r²SCAN gives Fe impurity in orthorhombic IrSi in Pnma (rich limits from the elemental reference phases or the onset of spontaneous vacancy formation, neglecting secondary compound phases) (remark: this method missed its lab check; this route is in doubt) an equilibrium activation energy for diffusion by the Ir vacancy mechanism, relative to its most stable site (Ir-rich limit) of 4.78 eV and an equilibrium E$_a$ for Ir-vacancy-assisted diffusion from the ground-state site, Si-rich of 3.32 eV.